Simulation summary

| formula | system | theory | remark | Si–C distance for the scissile bond (attacked to departing atom) [Å] | distance between the attacked Si and the Br of the molecule [Å] | d(Br_molecule–H_transferred) [Å] | distance between the leaving C and the transferred H [Å] |
|---|---|---|---|---|---|---|---|
| methylated silica glass (SiCOH) with three Si atoms per methyl group (simulation cell Si₃₀C₁₀O₅₅H₃₀) | reaction Si-CH3 + HBr → Si-Br + CH4 of one molecule with one Si-CH3 bond, at one 1.83 Å bond picked as typical, with the attacked Si bonded to 3 O and 1 C, and the leaving C to 3 H and 1 Si at angles of 110°, 110° and 112° to the bond, with the molecule beside it, before it reacts | r2SCAN+rVV10 | the glass is a bond-switching model | 1.84 | 3.73 | 1.44 | 2.87 |